First-principles data

GaN (gallium nitride), defect pair of substitutional Be on the Ga site and a N vacancy (BeGa–VN), charge +2, atom: N with 1 Be at 1.69 Å and 3 Ga at 1.95 to 1.98 Å, 1.7 Å from the defect by r2SCAN ΔSCF (remark: such values missed their lab check) -> N 1s binding energy shift with respect to the pristine bulk 0.43 eV, initial-state component of the nitrogen 1s XPS chemical shift, referenced to the defect-free host 0.37 eV, final-state contribution to the N 1s core-level shift relative to the perfect crystal 0.06 eV
AlN (aluminum nitride), defect pair of substitutional Y on the Al site and substitutional Zn on the Al site (YAl–ZnAl), charge -1, atom: N with 2 Al at 1.82 Å, 1 Zn at 2.01 Å and 1 Y at 2.15 Å, 2.0 Å from the defect by HSE06 ΔSCF on r2SCAN geometries (remark: such values missed their lab check) -> N 1s binding energy shift with respect to the pristine bulk -1.43 eV
bare (111) surface of cubic bixbyite In2O3, N atom (bonded to 2 C and Hf; one of 2 alike) of intact adsorbed Hf(NEtMe)4, coverage 0.56 × 10¹⁴ cm⁻² by r2SCAN ΔSCF on r2SCAN+rVV10 geometries (remark: not checked against measurements) -> nitrogen 1s core-level shift (CLS) from the N site with 2 C and one Hf as nearest neighbours in an isolated Hf(NEtMe)4 molecule -0.03 eV, initial-state contribution to the N 1s core-level shift relative to N bonded to 2 C and Hf in gas-phase Hf(NEtMe)4 0.86 eV, final-state contribution to the N 1s core-level shift relative to N bonded to 2 C and Hf in gas-phase Hf(NEtMe)4 -0.89 eV
SiO2/Si3N4 interface, N atom (bonded to 1 B at 1.50 Å and 2 Si at 1.75 to 1.78 Å; bonded to the added B; 5.2 Å into the amorphous Si3N4 from the interface) at a Si dangling bond (backed by three N) with B in place of the Si (charge 0; 6.6 Å into the amorphous Si3N4 from the interface) in a stack by HSE06 ΔSCF (remark: atoms' shifts narrowly missed their lab check; one small model of the interface) -> defect-induced shift in the N 1s binding energy of the same atom 0.04 eV
hydroxyl-covered monoclinic HfO2(-111) with OH densities of 2.3 nm⁻² (terminal) and 2.3 nm⁻² (bridging), N atom (bonded to 2 C and Si, and to Hf of the surface) of intact adsorbed SiH3(NMe2), coverage 0.76 × 10¹⁴ cm⁻² by PBEsol ΔSCF on r2SCAN+rVV10 geometries (remark: not checked against measurements) -> core-level N 1s binding-energy shift (relative to N bonded to 2 C and Si in gaseous SiH3(NMe2)) -1.07 eV
Ru(0001), with a full layer of H in fcc hollows, N atom (bonded to 2 C and Al, and to Ru of the surface; one of 2 alike) of intact adsorbed Al(NMe2)3, coverage 0.99 per nm² by RPBE ΔSCF on r2SCAN+rVV10 geometries (remark: not checked against measurements; a bond of the surface opens) -> core-level N 1s binding-energy shift (relative to N bonded to 2 C and Al in gaseous Al(NMe2)3, after adding the adsorbate-free surface's work function) -0.76 eV
β-Si3N4 (10-10) surface without adsorbates, N atom (bonded to 2 C and Si, and to Si of the surface) of intact adsorbed SiMe3(NMe2), coverage 0.76 × 10¹⁴ cm⁻² by HSE06 ΔSCF on r2SCAN+rVV10 geometries (remark: not checked against measurements; a bond of the surface opens) -> N 1s BE shift referenced to N attached to 2 C and one Si in TMSDMA vapor 2.85 eV
fluorine-terminated (101) surface of α-cristobalite SiO2 with 4.9 F atoms/nm², N atom (in C9H17N2Zr; bonded to 2 C and Zr; one of 2 alike) of reacted ZrCp(NMe2)3 (split into C9H17FN2Zr (with F from the slab, with no bond to the surface) and C2H6N (on Si)), coverage 0.61 × 10¹⁴ cm⁻² by PBEsol ΔSCF on r2SCAN+rVV10 geometries (remark: not checked against measurements; other products may be lower) -> N 1s core-level binding-energy shift relative to N bonded to 2 C and Zr in gaseous ZrCp(NMe2)3, averaged over 3 such atoms 0.48 eV
bare Ir(111), N atom (bonded to C and W) of intact adsorbed W(NtBu)2(NMe2)2, coverage 0.63 per nm² by RPBE ΔSCF on r2SCAN+rVV10 geometries (remark: not checked against measurements; a charge-transfer final state, so the main line may lie higher) -> core-level N 1s binding-energy shift (relative to N bonded to C and W in gaseous W(NtBu)2(NMe2)2, after adding the adsorbate-free surface's work function) 0.05 eV
pseudomorphic Al0.25Ga0.75N on GaN(0001), N atom (bonded to 1 Al at 1.87 Å and 3 Ga at 1.93 to 1.99 Å; 3.3 Å from the defect's centre; 1.1 Å into the Al0.25Ga0.75N from the interface at the Ga face (0001) of GaN) at an N vacancy (charge -1; 1.6 Å into the GaN from the interface at the Ga face (0001) of GaN) in a stack by r2SCAN ΔSCF on HSE06 geometries (remark: atoms' shifts narrowly missed their lab check; one small model of the interface; the alloy is an ordered stand-in) -> defect-induced shift in the N 1s binding energy of the same atom -0.72 eV